Pb2TmSbO6 [R-3], holes; HSE; Seebeck coefficient α for a doping density of 1e+18/cm³ at 600 K: 710 μV K⁻¹; Seebeck coefficient α for a doping density of 1e+19/cm³ at 600 K: 512 μV K⁻¹; Seebeck coefficient α for a doping density of 1e+20/cm³ at 600 K: 316 μV K⁻¹; Seebeck coefficient α for a doping density of 1e+21/cm³ at 600 K: 139 μV K⁻¹
Mn2AlCr3Se8 [R-3m], at T = 600 K; r²SCAN; ω at 50% κph accumulation: 48 cm-1; ω at 90% κph accumulation: 112 cm-1
ordered MoSe0.5S1.5 [P3m1]; r²SCAN+rVV10; root-mean-square displacement of Mo along one axis at 0 K: 0.031 Å; root-mean-square displacement of Se along one axis at 0 K: 0.037 Å; root-mean-square displacement of S along one axis at 0 K: 0.045 Å
AgAuCl4 (silver tetrachloroaurate) [C2/c]; r²SCAN+rVV10; maximum phonon frequency: 351 cm-1; highest Γ-point LO phonon wavenumber: 351 cm-1; ⟨ωph⟩: 155 cm-1; Debye temperature θD from the average phonon frequency: 297 K; largest gap in the vibrational density of states (VDOS): 97 cm-1; zero-point energy (ZPE): 28.8 meV atom⁻¹
BiMnSe2Br [Pnma], at 300 K; r²SCAN+rVV10; single-grain lattice thermal conductivity κl (a axis, 100 nm grain): 0.76 W/m·K; intragrain lattice thermal conductivity along b for a grain size of 100 nm: 1.3 W/m·K; single-grain lattice thermal conductivity κl (c axis, 100 nm grain): 0.53 W/m·K
Bi2(SeO3)3 (bismuth selenite) [P2_1/c]; r²SCAN; mean vibrational wavenumber of the Bi sublattice: 92 cm-1; mean vibrational wavenumber of the Se sublattice: 251 cm-1; mean vibrational wavenumber of the O sublattice: 402 cm-1
TiSn7O16 [Immm]; r²SCAN; RMS atomic displacement (O, a axis, 298 K): 0.077 Å; root-mean-square displacement of oxygen atoms along b at 298 K: 0.079 Å; root mean square atomic displacement (O, ∥ c, 298 K): 0.063 Å
ScSbSe3 [R3m]; r²SCAN+rVV10; maximum phonon frequency: 286 cm-1; highest Γ-point LO phonon wavenumber: 286 cm-1; ⟨ωph⟩: 139 cm-1; Debye temperature θD from the average phonon frequency: 266 K; largest gap in the vibrational density of states (VDOS): 0 cm-1; zero-point energy (ZPE): 25.8 meV atom⁻¹